Cmc21 MoP2(010) on P63/mmc V2AlC(10-10) by r2SCAN+rVV10 => ideal work of separation 1.58 J/m2, shortest film–substrate distance 2.28 angstrom, contact potential difference (CPD) 0.64 eV
MgRh on a diamond(110) substrate by r2SCAN with HSE06 band edges (remark: this method failed its lab check) => n-type Schottky barrier height 4.00 eV, p-type Schottky barrier height 1.30 eV
interface of β-Al<sub>1.25</sub>In<sub>0.5</sub>Ga<sub>0.25</sub>O<sub>3</sub> with β-Ga<sub>2</sub>O<sub>3</sub> on β-Ga<sub>2</sub>O<sub>3</sub>(010) by a dielectric-dependent hybrid with spin–orbit coupling (remark: this method failed a lab check: barrier for holes) => VBO (β-Al<sub>1.25</sub>In<sub>0.5</sub>Ga<sub>0.25</sub>O<sub>3</sub> − β-Ga<sub>2</sub>O<sub>3</sub>) -0.121 eV
Pmmn Ag3Sn(001) on Im-3m Nb(100) by r2SCAN+rVV10 => ideal work of separation 2.95 J/m2, shortest film–substrate distance 2.81 angstrom, contact potential difference (CPD) 0.75 eV
VP on an O-terminated diamond(111) substrate by r2SCAN => interface energy -4.62 J/m2
MoSi<sub>2</sub> on a Ga<sub>2</sub>AsSb(110) substrate by r2SCAN => interface energy 1.62 J/m2
YPb<sub>3</sub> on a Si(111) substrate by r2SCAN => interface energy 0.13 J/m2
trigonal Ge<sub>2</sub>As<sub>2</sub>Te<sub>5</sub>(0001) deposited on orthorhombic CaH<sub>2</sub>(001) by r2SCAN+rVV10 => ideal work of separation 0.35 J/m2, shortest film–substrate distance 2.78 angstrom, interface dipole Δ 0.23 eV
cubic Ca<sub>3</sub>BiN(110) deposited on orthorhombic LaYO<sub>3</sub>(100) by r2SCAN+rVV10 => ideal work of separation 0.79 J/m2, shortest film–substrate distance 2.23 angstrom, interface dipole Δ -0.17 eV
crystalline TaN/a-Al<sub>2</sub>O<sub>3</sub> interface, interfacial oxygen 2 nm⁻² by r2SCAN (remark: a learned potential made the glass; this method failed its lab check) => gate electrode EWF 5.504 eV
cubic C(100) deposited on α-CdP<sub>2</sub>(100) by r2SCAN+rVV10 => shortest film–substrate distance 1.81 angstrom
MAX-phase Ti<sub>2</sub>AlN(0001) deposited on orthorhombic BaCO<sub>3</sub>(100) by r2SCAN+rVV10 (remark: this method failed a lab check: work of separation) => ideal work of separation 1.55 J/m2
Ag(001)/Si<sub>3</sub>N<sub>4</sub>(0001) (β-silicon nitride type) interface by r2SCAN+rVV10 => vertical distance across the interface 1.88 angstrom
zinc-blende ZnTe(100)/tetragonal InGaAs<sub>2</sub>(001) [zincblende (100)], lattice match 4 by r2SCAN+rVV10 (remark: not checked against measurements) => VBO (ZnTe − InGaAs<sub>2</sub>) 0.14 eV, CBO (ZnTe − InGaAs<sub>2</sub>) 1.49 eV
NiSi on Si(110), with segregated Hf by r2SCAN with HSE06 band edges (remark: this method failed its lab check) => n-type Schottky barrier height 0.39 eV, p-type Schottky barrier height 0.73 eV
interface of LaY0.75Al0.25O3 with BaSnO3 on LaY0.75Al0.25O3(001) by a dielectric-dependent hybrid with spin–orbit coupling (remark: this method failed a lab check: barrier for electrons) => CBO (BaSnO3 − LaY0.75Al0.25O3) -3.981 eV
P-3m1 MgAl2C2(0001) on R-3m LiCoO2(0001) by r2SCAN+rVV10 => ideal work of separation 0.64 J/m2, shortest film–substrate distance 2.36 angstrom, interface dipole Δ 1.32 eV
largely disordered AgNi/a-HfO<sub>2</sub> interface by r2SCAN (remark: a learned potential made the glass) => vacuum WF of the gate electrode with the dielectric removed 4.374 eV, unrelaxed interfacial separation energy per unit area 1.184 J/m2
F-43m AlAs(110) on P4mm BaTiO3(110) by r2SCAN+rVV10 => ideal work of separation 1.66 J/m2, shortest film–substrate distance 1.81 angstrom, interface dipole Δ 2.09 eV
crystalline Ti<sub>3</sub>ScN<sub>4</sub>/a-HfSiO<sub>4</sub> interface by r2SCAN with HSE06 band edges (remark: a learned potential made the glass; doubtful) => p-type Schottky barrier height 4.913 eV
TaPt<sub>3</sub> on a c-BN(110) substrate by r2SCAN => interface energy 4.02 J/m2
tetragonal ZrO<sub>2</sub>(001) deposited on orthorhombic NiSi(001) by r2SCAN+rVV10 (remark: an idealized interface; this method failed its lab check) => high-frequency (clamped-ion) inverse interface capacitance 0.0 m²/F, clamped-ion equivalent oxide thickness change ΔEOT 0.0 angstrom
tetragonal InGaSb<sub>2</sub>(100) [zincblende (110)] contacted by orthorhombic RuB<sub>2</sub>(110) by r2SCAN+rVV10 with HSE06 band edges (remark: this method failed a lab check: a barrier's change between two metals on one substrate) => n-type Schottky barrier height -0.15 eV, p-type Schottky barrier height 0.26 eV
R-3m LiRhO2(0001) on P6322 BaAl2O4(0001) by r2SCAN+rVV10 => ideal work of separation 2.31 J/m2, shortest film–substrate distance 1.80 angstrom, interface dipole Δ -0.66 eV